Computed values

r2SCAN meta-GGA run on GaInPAs (space group P222₁) finished: ΔE_f = -0.40 eV/atom
r2SCAN+D4 run on In2Bi2S5 (space group P-3m1) finished: ΔE_f = -0.54 eV/atom
DFT-LDA run on Al₈C₂S₇O (space group Cm) finished: ΔE_f = -1.00 eV/atom
RPA@r2SCAN run on SrKSb (space group F-43m) finished: ΔE_f = -0.87 eV/atom
DFT-LDA run on MgHfNi4 (space group F-43m) finished: ΔE_f = -0.46 eV/atom
rVV10 run on SnNb₂Se₆ (space group P-3m1) finished: ΔE_f = -0.57 eV/atom
PET-MAD-S 1.6 (machine-learned potential) run on Zn2C (space group P-3m1) finished: ΔE_f = 0.89 eV/atom
r2SCAN meta-GGA run on Pt₁₀TaHf (space group C2/m) finished: ΔE_f = -0.67 eV/atom
MS2 run on PtAg₇ (space group Fm-3m) finished: ΔE_f = 0.00 eV/atom
r2SCAN+SOC run on Ga₂Ca₃As₄ (space group C2/c) finished: ΔE_f = -1.03 eV/atom
HSE06 hybrid DFT run on Al₄InP₅ (space group Imm2) (remark: doubtful: it includes the strain energy of another functional's geometry) finished: ΔE_f = -0.65 eV/atom
HSE06 hybrid DFT run on Sn₂Mo₃V₃ (space group R32) finished: ΔE_f = -0.13 eV/atom
DFT (PBEsol) run on La₂KF₇ (space group Cmmm) finished: ΔE_f = -3.81 eV/atom
DFT (PBEsol) run on Al₂VHf₃C₂ (space group P3m1) finished: ΔE_f = -0.63 eV/atom
DFT-LDA run on PbGeSi6 (space group R3m) (remark: doubtful: it includes the strain energy of another functional's geometry) finished: ΔE_f = 0.17 eV/atom
WC run on Hf₃CN₂ (space group I4/mmm) (remark: doubtful: it includes the strain energy of another functional's geometry) finished: ΔE_f = -1.63 eV/atom